Simulation summary

Task: estimate the MACE-MPA-0 (machine-learned potential) result for Cr2Ni2AgAu3 [Fmmm].
Answer: lowest optical phonon at the zone centre (negative if imaginary) 30.35 cm⁻¹

Q: What does PET-MAD-S 1.6 (machine-learned potential) give for Nb3SiC [Cmcm]?
A: The volume is 14.4 Å³ per atom.

Q: What does DFT (r2SCAN) give for In6S7 [P21/m]?
A: The shortest distance from In to its first shell of neighbours is 2.532 Å and the longest distance from In to its first shell of neighbours is 3.097 Å.

Task: estimate the PET-OMAD-S+D3(BJ) (machine-learned potential) result for Zr4SnS10 [C2/m].
Answer: bulk modulus 47 GPa